When substitutional P on the O site in zinc(II) oxide (net spin moment: 1 μB for charge +2, 0 μB for charge +1) is calculated with DD-r2SCAN (remark: one charge is never the lowest (negative U)), the ΔQ (+2/+1) is 5.91 amu^½ Å and the maximum ionic displacement between the +2 and +1 charge states is 0.40 angstrom.
We ran r2SCAN molecular dynamics on one impact of a neutral 25 eV C atom on bare monoclinic HfO2(-111) (incident along the normal, on a line that passes 0.80 Å from O 1.2 Å below the top and 1.59 Å from Hf 1.2 Å below the top, slab at 0 K, depths below the host's highest atom, negative above it) (remark: the total energy wasn't well conserved; one trajectory, not a mean) and found that its ΔE_pot(t = 17.5 fs) is 9.16 eV, its ΔE_pot(t = 20.3 fs) is 5.29 eV, its ΔE_pot(t = 38.9 fs) is 8.65 eV, its ΔE_pot(t = 73 fs) is 15.32 eV, its ΔE_pot(t = 109 fs) is 12.53 eV and its ΔE_pot(t = 203.5 fs) is 10.04 eV.
When gaseous CuI (name: copper monoiodide) is calculated with G0W0@ωB97X-D3(BJ)//ωB97X-D3(BJ) (remark: not checked against measurements), the binding energy of occupied level 1, counted from the highest, with levels of like energy grouped is 8.9 eV, the binding energy of occupied level 2, counted from the highest, with levels of like energy grouped is 9.8 eV, the binding energy of occupied level 3, counted from the highest, with levels of like energy grouped is 11.1 eV, the binding energy of occupied level 4, counted from the highest, with levels of like energy grouped is 11.4 eV, the binding energy of occupied level 5, counted from the highest, with levels of like energy grouped is 11.6 eV and the binding energy of occupied level 6, counted from the highest, with levels of like energy grouped is 20.0 eV.
We ran r2SCAN on r2SCAN+rVV10 geometries on a surface Al atom (bonded to 3 N and F; 1.8 Å below the adsorbate-free surface's top heavy atom) beside intact adsorbed CO on AlN(0001), with three F for every four top Al atoms (coverage 1.00 per nm²) (remark: the slab has an unscreened polarization field; a bond of the surface opens) and found that its Bader atomic charge q(Al) in the electronic ground state is 2.42 e and its Al Bader charge (core-hole state, incl. hole charge) is 2.66 e.
We ran DD-PBE0 on HSE06 geometries on the complex formed by substitutional B on the Si site and a Si-on-N antisite defect in beta-silicon nitride [No. 176] (charge +1, spin 1/2, on the N site with 3 Si at a mean 1.73 Å, about C1 symmetry, nucleus: N with 1 B at 1.51 Å and 2 Si at 1.74 to 1.75 Å, 2.78 Å from the atom with the most spin) and found that its isotropic ¹⁴N hfcc is 27.1 MHz, its nitrogen-14 anisotropic hyperfine parameter (A∥ − a)/2 is 6.34 MHz, its ¹⁴N NQCC is -1.89 MHz and its site spin magnetisation (Voronoi-cell integration) is 0.123 electrons.
We ran GGA-PBEsol on wurtzite ZnO doped with 8.33% Cd on the cation sites ((0001) film, ε_xx = ε_yy = -3%, single SQS cell (Zn44Cd4O48), single ferroelectric domain) (remark: the same calculation in r2SCAN+rVV10 missed its lab check; the gap is narrow, which makes responses unsure) and found that its d33,f along the film normal is 3.62 pm/V.
We ran HSE06 (partly with r2SCAN force constants) + T-matrix on a Nb substitutional in germanium (q = +1, Nb displaced from the lattice site on relaxation, similar to a vacancy–interstitial complex) (remark: not checked against measurements; rough, as its electronic state depends on the k-points; the force constants are rough) and found that its lowest resonant phonon-scattering frequency, sharp or broad, from the scattering phase shifts is 1.8 THz.
When Si at Ti's lattice site in an m-HfO2(010) stack between TiN(001) electrodes, excess O 7.5 nm⁻² (topmost electrode plane facing the oxide at interface 1, 5 N + 1 O ligands, N_s = 9.4×10¹³ cm⁻²) is calculated with GGA-PBEsol (remark: one site in one model; not checked against measurements), the E^f (electrode Fermi level, μ_Si from Si, μ_Ti from hcp Ti) is 2.63 eV.
We ran LAK with a full core hole on r2SCAN geometries on an O atom (of a hydroxyl; neighbours Zn at 2.01 Å (which has 4 O), Ga at 2.04 Å (5 O), Zn at 2.23 Å (5 O); H at 0.987 Å; 0.99 Å from the defect) at interstitial H (charge +1; as a hydroxyl; nearest metals In at 2.5 Å, Zn at 2.5 Å, Zn at 2.5 Å, Ga at 2.7 Å and Ga at 3.0 Å) in amorphous indium gallium zinc oxide with an atomic ratio of In:Ga:Zn = 3:1:2 (remark: such values missed their lab check; a learned potential made the glass) and found that its E_onset(with defect) − E_onset(without defect) for the same atom's O K-edge absorption is 1.70 eV and its ΔE_centroid (O K-edge XAS, relative to the same atom without the defect) is 0.90 eV.
We ran HSE06 on P on In's site near the interface of Al2O3 on In-terminated InP(001) (0.4 Å into the InP from interface 1, the upper cation-terminated (001) face of InP against Al2O3, at a site bonded to 3 O + 2 P, Fermi level at the VBM of InP, against black P and tetragonal In) (remark: one site in one model; a charge may be bound only by the small cell; a hybrid's energy for a metal is a doubtful reference; not checked against measurements) and found that its defect formation energy in charge state 0 is 1.86 eV.
We ran RPBE//rev-vdW-DF2 on the surface reaction HCHO_ads → HCO_ads + H_ads on Rh(111) with 9.9 × 10¹⁴ cm⁻² of preadsorbed CO (A = 1.01 nm²) (remark: the barrier may be too high, as the path starts above the reactants' lowest state; the reactant is unbound in this method, so this means little) and found that its intrinsic activation energy of the surface step, from the adsorbed reactant is 0.75 eV.
When the complex formed by substitutional Be on the Si site and substitutional F on the C site in 4H-silicon carbide [No. 186] (4H polytype, charge 0, spin 1/2, on the hexagonal site of Si and the quasi-cubic site of C, about C1 symmetry, nucleus: F with 2 Si at 1.85 Å, part of the defect, 2.58 Å from the atom with the most spin) is calculated with HSE06 (remark: this charge is never the stable one), the site spin magnetisation (Voronoi-cell integration) is 0.112 electrons, the s-projected spin magnetization within the atom's PAW sphere is 0.014 electrons and the net p-electron spin within the atom's projector augmented-wave sphere is 0.020 electrons.